{"compound": "cubic Au (111) contact on trigonal CaI2 (0001)", "method": "r2SCAN+rVV10 with HSE06 band edges", "remark": "this method failed a lab check: a barrier's change between two metals on one substrate", "n-type Schottky barrier [eV]": 1.87, "p-type Schottky barrier [eV]": 2.41}
{"compound": "Fm-3m BaSe(100) on I41/a CaWO4(001)", "method": "r2SCAN+rVV10 with HSE06 band edges", "valence band offset Ev(BaSe) − Ev(CaWO4) [eV]": 3.69, "conduction band offset Ec(BaSe) − Ec(CaWO4) [eV]": 0.778}
{"compound": "tetragonal BaTiO3 (100)/tetragonal Pb2ZrTiO6 (110) [perovskite (100)] junction", "method": "r2SCAN+rVV10", "interface separation energy [J/m2]": 2.59, "shortest film–substrate distance [Å]": 1.98, "interface dipole Δ [eV]": -2.46}
{"compound": "cubic FeCo (110)/rhombohedral Ba3As2O8 (01-12) junction", "method": "r2SCAN+rVV10", "shortest film–substrate distance [Å]": 2.02, "interface dipole Δ [eV]": 2.21}
{"compound": "cubic LaS (100)/hexagonal TaB2 (10-11) junction, lattice match 2", "method": "r2SCAN+rVV10", "interface separation energy [J/m2]": 1.74, "shortest film–substrate distance [Å]": 2.76, "contact potential difference [eV]": -2.47}
{"compound": "cubic K (110) contact on hexagonal AlN (11-20)", "method": "r2SCAN+rVV10 with HSE06 band edges", "remark": "this method failed a lab check: a barrier's change between two metals on one substrate", "n-type Schottky barrier [eV]": 1.74, "p-type Schottky barrier [eV]": 3.91}
{"compound": "cubic K2Te (110)/cubic Cu3NbSe4 (110) junction, lattice match 2", "method": "r2SCAN+rVV10", "interface separation energy [J/m2]": 0.559, "shortest film–substrate distance [Å]": 2.46, "interface dipole Δ [eV]": -0.748}
{"compound": "cubic RbCaF3 (100) on trigonal B2O3 (01-11)", "method": "r2SCAN+rVV10 with HSE06 band edges", "valence band offset Ev(RbCaF3) − Ev(B2O3) [eV]": -0.368, "conduction band offset Ec(RbCaF3) − Ec(B2O3) [eV]": -0.165}